Task: estimate the rev-vdW-DF2 result for the band of the O-H stretch of hydrogen-bonded OH bonded to Si (the lower in wavenumber of 2 such; one mode per cell) at the reacting site after the step O-H* + Mo(NtBu)2(NMe2)2 → O-Mo(NtBu)2(NMe2)* + HNMe2 on α-cristobalite SiO<sub>2</sub>(101) surface with 4.9 single silanol groups per nm² (1.6 nm² cell) (remark: not checked against measurements; the product may have lower forms).
Answer: integrated IR absorption intensity per cell, polarised along the surface normal 370 km/mol

Task: estimate the rev-vdW-DF2//r2SCAN+rVV10 result for an inhibitor layer of butanethiol (bound by BuSH → C4H9S* + ½ H2) on clean Pt(111) (1.67 nm² cell) (remark: r2SCAN+rVV10 missed its lab check on layers' densities and losses).
Answer: saturation coverage, until sites run out or further molecules gain over 1.7 eV less than the first 5.4 molecules per nm²

Q: What does LAK on r2SCAN geometries give for an O atom (bonded to 2 In, 1 Ga and 1 Zn; 3.24 Å from the defect) at an O vacancy holding one H (charge +1; as H on metal; the missing O was bonded to 3 In and 1 Zn; nearest metals Zn at 2.0 Å, In at 2.0 Å, In at 2.7 Å, In at 3.1 Å and Ga at 3.3 Å) in amorphous InGaZnO4 (cooled at 3 K/ps) (remark: such values missed their lab check; a learned potential made the glass)?
A: The ¹⁷O NMR quadrupolar coupling parameter C_Q is 1.41 MHz.

Q: What does non-spin-polarized r2SCAN+rVV10//rev-vdW-DF2 give for the surface reaction Mo(cyclo[C(CH<sub>2</sub>)CHCHCHCHCH])_ads → Mo_ads + cyclo[C(CH<sub>2</sub>)CHCHCHCHCH]_ads on Mo(110) (remark: the same calculation in rev-vdW-DF2 missed its lab check; these minima needn't be the lowest)?
A: The intrinsic forward barrier from the minimum immediately before the transition state is 0.149 eV and the reverse activation barrier from the local minimum immediately after the transition state is 0.547 eV.

Task: estimate the ωB97M-V/C-PCM//B3LYP-D4 with no outer waters and a literature proton hydration energy result for the aqueous equilibrium [TiF(OH)(H2O)4]²⁺ ⇌ [TiOF(H2O)4]⁺ + H⁺ (remark: the same calculation in ωB97M-V/SMD missed its lab check).
Answer: pKa value at 25 °C -12.9

Task: estimate the GGA-PBEsol result for TiO<sub>2</sub> (structure type: anatase) ((112) film at +0.5% biaxial strain, space group C2/c) (remark: not checked against measurements).
Answer: calculated energy gap 2.13 eV

Q: What does transition-state theory on CCSD(T)//PBE0-D3(BJ) give for the gas-phase reaction AlH2(SH) → AlH + H2S (remark: not checked against measurements)?
A: The decadic logarithm of k∞ in s⁻¹ at a temperature of 200 °C is -17.2, the decadic logarithm of k∞ in s⁻¹ at a temperature of 300 °C is -11.8 and the decadic logarithm of k∞ in s⁻¹ at a temperature of 400 °C is -8.0.

Task: estimate the harmonic transition-state theory on optB88-vdW//rev-vdW-DF2 result for the splitting of adsorbed MoF<sub>4</sub> into adsorbed MoF<sub>3</sub> and one fluorine adatom on the silicon-terminated (10-11) plane of hexagonal MoSi<sub>2</sub> (remark: the same calculation in rev-vdW-DF2 missed its lab check on barriers; the surface itself rearranges; a bond is so stretched that an adsorbate may be little more than its pieces).
Answer: log10 k<sub>b</sub> (s⁻¹ per site, unit coverages) at 300 °C -1.9